ωB97X-D3(BJ) run on transition structure for formation of GeHCl₃ and SiHCl₃ via gas-phase ligand exchange of GeCl₄ with SiH₂Cl₂, S = 0 pathway finished: magnitude of the imaginary vibrational frequency = 162 cm⁻¹, Ge···Si separation in the additional bonding contact between the reactants = 3.02 Å, Ge-Si MBO (additional reactant–reactant bond) = 0.14, Hirshfeld fragment charge (first reactant) = 0.05 e
ωB97X-D3(BJ) run on the transition state of the gas-phase ligand exchange MoH2Cp2 + AlI3 → MoHCp2I + AlHI2, singlet path finished: magnitude of the imaginary vibrational frequency = 307 cm⁻¹, Mo···Al separation in the additional bonding contact between the reactants = 3.55 Å, Mo-Al MBO (additional reactant–reactant bond) = 0.13, Hirshfeld fragment charge (first reactant) = 0.42 e
ωB97X-D3(BJ) run on activated complex of the gas-phase reaction in which SiHCl₃ silylates Zn(C₂H₅)₂ to yield Zn(SiCl₃)(C₂H₅) and C₂H₆, S = 0 pathway finished: magnitude of the imaginary vibrational frequency = 1435 cm⁻¹, Zn···H separation in the additional bonding contact between the reactants = 1.91 Å, Zn-H MBO (additional reactant–reactant bond) = 0.16, Zn···Cl separation in the additional bonding contact between the reactants = 2.54 Å, Zn-Cl MBO (additional reactant–reactant bond) = 0.35, Hirshfeld fragment charge (first reactant) = 0.20 e
ωB97X-D3(BJ) run on the transition state of the gas-phase abstraction Pt(CH3)2(cod) + H → Pt(cyclo[CH2CH2CHCHCH2CHCHCH])(CH3)2 + H2, doublet path; cod: 1,5-cyclooctadiene finished: magnitude of the imaginary vibrational frequency = 1404 cm⁻¹, Hirshfeld fragment charge (first reactant) = 0.03 e, spin density summed over the first reactant's atoms = 0.51
ωB97X-D3(BJ) run on the transition state of the gas-phase oxidative addition Ir(C2H4)Cp + CH3OH → IrH(C2H4)(CH3O)Cp, singlet path finished: magnitude of the imaginary vibrational frequency = 1265 cm⁻¹, Hirshfeld fragment charge (first reactant) = 0.10 e
ωB97X-D3(BJ) run on transition state for CH₃CH₂SH + SiCl(OSiH₃)₃ → HCl + Si(OSiH₃)₃(SCH₂CH₃) in the gas phase, singlet path; second reactant: a molecular model of a chloride; surface modeled: silica finished: magnitude of the imaginary vibrational frequency = 155 cm⁻¹, Hirshfeld fragment charge (first reactant) = 0.42 e
ωB97X-D3(BJ) run on transition state of the gas-phase abstraction Ru(dmpd)2 + H → Ru(CH3C(CH2)CHC(CH2)CH2)(dmpd) + H2, doublet path; dmpd: 2,4-dimethylpentadienyl finished: magnitude of the imaginary vibrational frequency = 1395 cm⁻¹, Hirshfeld fragment charge (first reactant) = 0.02 e, spin density summed over the first reactant's atoms = 0.61
ωB97X-D3(BJ) run on transition state for conversion of WOCl₄ and CH₃OH into WO(CH₃O)Cl₃ and HCl by homogeneous vapor-phase protonolysis, S = 0 pathway finished: magnitude of the imaginary vibrational frequency = 871 cm⁻¹, Hirshfeld fragment charge (first reactant) = -0.12 e
ωB97X-D3(BJ) run on transition state of the gas-phase protolysis MoOCl4 + (CH3)3CNH2 → MoO((CH3)3CNH)Cl3 + HCl, S = 0 pathway finished: magnitude of the imaginary vibrational frequency = 598 cm⁻¹, Hirshfeld fragment charge (first reactant) = -0.08 e
ωB97X-D3(BJ) run on TS of the addition reaction MoO₂F₂(g) + HCHO(g) → Mo(HCOO)(OH)F₂(g), step 1 of 2 on the triplet surface finished: magnitude of the imaginary vibrational frequency = 322 cm⁻¹, Mo···O separation in the additional bonding contact between the reactants = 2.17 Å, Mo-O MBO (additional reactant–reactant bond) = 0.38, Hirshfeld fragment charge (first reactant) = -0.18 e, spin density summed over the first reactant's atoms = 1.82
ωB97X-D3(BJ) run on transition state of the gas-phase oxygen transfer Ru(C2H5)Cp(CO) + N2O → RuO(C2H5)Cp(CO) + N2, step 1 of 2 on the triplet surface finished: magnitude of the imaginary vibrational frequency = 921 cm⁻¹, Hirshfeld fragment charge (first reactant) = 0.13 e, spin density summed over the first reactant's atoms = 1.59
ωB97X-D3(BJ) run on transition state of the gas-phase reaction Si(CH3)3(NHSi(CH3)3) + B(OH)(OSiH3)2 → Si(CH3)3(OB(OSiH3)2) + Si(CH3)3(NH2), singlet path; second reactant: a molecular model of boron's hydroxyl; surface modeled: silica finished: magnitude of the imaginary vibrational frequency = 133 cm⁻¹, Hirshfeld fragment charge (first reactant) = 0.38 e
ωB97X-D3(BJ) run on gas-phase transition state leading from RhCl(PF₃) and SiH₂Cl₂ to the oxidative-addition product Rh(SiH₂Cl)Cl₂(PF₃), reaction path with spin multiplicity 3 finished: magnitude of the imaginary vibrational frequency = 95 cm⁻¹, Hirshfeld fragment charge (first reactant) = 0.11 e, spin density summed over the first reactant's atoms = 1.89
ωB97X-D3(BJ) run on transition state of the gas-phase silylation Ru(acac)2(CO)2 + SiH4 → Ru(SiH3)(acac)(CO)2 + Hacac, singlet path; Hacac: acetylacetone (enol), acac: acetylacetonate finished: magnitude of the imaginary vibrational frequency = 871 cm⁻¹, Ru···H separation in the additional bonding contact between the reactants = 1.74 Å, Ru-H MBO (additional reactant–reactant bond) = 0.37, Hirshfeld fragment charge (first reactant) = 0.05 e
ωB97X-D3(BJ) run on first-order saddle point along the gas-phase abstraction path from TiI₄ + CH₃ to TiI₃ + CH₃I, on the doublet potential energy surface finished: magnitude of the imaginary vibrational frequency = 472 cm⁻¹, Ti···C separation in the additional bonding contact between the reactants = 2.36 Å, Ti-C MBO (additional reactant–reactant bond) = 0.58, Hirshfeld fragment charge (first reactant) = -0.08 e, spin density summed over the first reactant's atoms = 0.84
ωB97X-D3(BJ) run on first-order saddle point along the gas-phase abstraction path from Al(C₂H₅)₃ + CH₃ to Al(C₂H₄)(C₂H₅)₂ + CH₄, on the doublet potential energy surface finished: magnitude of the imaginary vibrational frequency = 1659 cm⁻¹, Al···C separation in the additional bonding contact between the reactants = 2.84 Å, Al-C MBO (additional reactant–reactant bond) = 0.18, Hirshfeld fragment charge (first reactant) = -0.02 e, spin density summed over the first reactant's atoms = 0.51
ωB97X-V run on saddle point of the gas-phase MoCl₅ + c-(CH₂SiH₂CH₂SiH₂) → Mo(CH₂SiH₂CH₂SiH₂Cl)Cl₄ reaction, doublet path; second reactant: a molecular model of a carbosilane ring of two Si; surface modeled: a low-k organosilicate finished: magnitude of the imaginary vibrational frequency = 258 cm⁻¹, Cl···Si separation in the additional bonding contact between the reactants = 2.91 Å, Cl-Si MBO (additional reactant–reactant bond) = 0.14, Hirshfeld fragment charge (first reactant) = -0.07 e, spin density summed over the first reactant's atoms = 1.00
ωB97X-D3(BJ) run on transition state of the gas-phase reaction CoCp(CO)2 + Si(NH2)4 → Co(NHSi(NH2)3)(CO)2 + CpH, singlet path; second reactant: a molecular model of an amino group; surface modeled: silicon nitride (remark: another of the model's groups binds in the highest saddle, which may lie too low) finished: magnitude of the imaginary vibrational frequency = 1371 cm⁻¹, Co···N separation in the additional bonding contact between the reactants = 2.02 Å, Co-N MBO (additional reactant–reactant bond) = 0.52, Hirshfeld fragment charge (first reactant) = -0.22 e
ωB97X-D3(BJ) run on gas-phase transition state leading from CuCl and HI to the oxidative-addition product CuHClI, reaction path with spin multiplicity 3 finished: magnitude of the imaginary vibrational frequency = 656 cm⁻¹, Hirshfeld fragment charge (first reactant) = -0.10 e, spin density summed over the first reactant's atoms = 1.70
ωB97X-D3(BJ) run on the transition state of the gas-phase addition VOCl3 + H2 → VH(OH)Cl3, singlet path finished: magnitude of the imaginary vibrational frequency = 1635 cm⁻¹, V···H separation in the additional bonding contact between the reactants = 1.75 Å, V-H MBO (additional reactant–reactant bond) = 0.25, Hirshfeld fragment charge (first reactant) = -0.14 e
ωB97X-D3(BJ) run on transition state for conversion of TiBr₄ and H₂O₂ into Ti(OOH)Br₃ and HBr by homogeneous vapor-phase protonolysis, S = 0 pathway finished: magnitude of the imaginary vibrational frequency = 716 cm⁻¹, Hirshfeld fragment charge (first reactant) = -0.12 e
ωB97X-D3(BJ) run on saddle point of the gas-phase SiCl₃(CH₂CH₂CH₃) + c-(OSiH₂OSiH₂OSiH₂OSiH₂) → SiCl₂(CH₂CH₂CH₃)(OSiH₂OSiH₂OSiH₂OSiH₂Cl) reaction, singlet path; second reactant: a molecular model of a siloxane ring of four Si; surface modeled: silica finished: magnitude of the imaginary vibrational frequency = 65 cm⁻¹, Hirshfeld fragment charge (first reactant) = -0.01 e
ωB97X-D3(BJ) run on transition state of the gas-phase protolysis MoO2Cl2 + (CH3)3CNH2 → MoO2((CH3)3CNH)Cl + HCl, S = 0 pathway finished: magnitude of the imaginary vibrational frequency = 589 cm⁻¹, Hirshfeld fragment charge (first reactant) = -0.16 e
ωB97X-D3(BJ) run on first-order saddle point along the gas-phase abstraction path from MoOF₄ + SiCl₃ to MoOF₃ + SiCl₃F, on the doublet potential energy surface finished: magnitude of the imaginary vibrational frequency = 581 cm⁻¹, Mo···Si separation in the additional bonding contact between the reactants = 3.47 Å, Mo-Si MBO (additional reactant–reactant bond) = 0.19, Mo···Cl separation in the additional bonding contact between the reactants = 3.21 Å, Mo-Cl MBO (additional reactant–reactant bond) = 0.18, Hirshfeld fragment charge (first reactant) = -0.15 e